With DFT-PBE, we obtain for sudburyite (PdSb) (P63/mmc) (+4.5% biaxial strain in the (10-10) plane, other dimensions held) (remark: without LO-TO splitting) a highest zone-center phonon of 137 cm⁻¹.

Calculations on LiMgH2 (lithium magnesium hydride) (P4/mmm) with DFT-PBEsol yield a density of states within about 0.2 eV of the Fermi level of 0.215 states/eV per atom and a mean Fermi velocity of 6.467 10⁵ m/s.

Calculations on a sheet of InS with DFT-PBEsol yield an electron affinity of 4.69 eV.

Calculations on MnFe2Pt4Co5 intermetallic (Pmmm) with SevenNet-l3i5 (machine-learned potential) yield a lowest optical phonon at the zone centre (negative if imaginary) of -55.70 cm⁻¹.

With PET-OMat-S (machine-learned potential), we obtain for Sr3SeTe2 (P-6m2) a lowest optical phonon at the zone centre (negative if imaginary) of 47.92 cm⁻¹.

With hybrid DFT (HSE06), we obtain for TiO2 (titanium oxide) (P3221) a computed smallest direct gap of 5.080 eV. Measurements on TiO2 (anatase, I41/amd) find a smallest direct gap of 3.5 eV.

Calculations on Sr2ZnN2 (strontium zinc nitride) (I4/mmm) (+2% biaxial strain in the (001) plane, other dimensions held) with DFT-PBEsol yield a computed band gap of 0.82 eV.

Calculations on ZrPdSi2 (zirconium palladium silicide) (Pmn21) with DFT-PBE yield a volume of 15.9 Å³ per atom.

Calculations on PtNi3Ge4 (platinum nickel germanide) (Pm) with SevenNet-l3i5 (machine-learned potential) (remark: without LO-TO splitting) yield a highest zone-center phonon of 256 cm⁻¹.

With DFT-PBEsol, we obtain for ordered InAs0.5Sb0.5 (R3m) (+1% uniaxial strain along [1-100]) a mean transverse strain of -0.324 %.

With rev-vdW-DF2, we obtain for Ge2InGaTe5 (P3m1) (+1.5% biaxial strain in the (0001) plane) (remark: doubtful) a density of states within about 0.2 eV of the Fermi level of 0.329 states/eV per atom.

With GW (G0W0 from PBEsol), we obtain for HfTi3O8 (C2/m) a computed band gap of 3.36 eV.

With EAM (force field), we obtain for TaCo3 (R-3m) (+2.4% biaxial strain in the (0001) plane) an energy relative to the unstrained cell of 15.59 meV/atom and a mean in-plane stress, positive in tension of 8.004 GPa.

With DFT-PBEsol, we obtain for InBP2 (P-4m2) (+4.5% biaxial strain in the (001) plane, other dimensions held) a density of states within about 0.2 eV of the Fermi level of 0.070 states/eV per atom, an energy relative to the unstrained cell of 43.36 meV/atom and a mean in-plane stress, positive in tension of 8.244 GPa.

With DFT-PBEsol, we obtain for MgZnSeTe (P3m1) (remark: without LO-TO splitting) a highest zone-center phonon of 274 cm⁻¹.

With DFT (LDA), we obtain for CdZn3S2Se2 (P3m1) (-2.4% biaxial strain in the (0001) plane) a hole mass (harmonic mean over directions) of 0.242 m_e.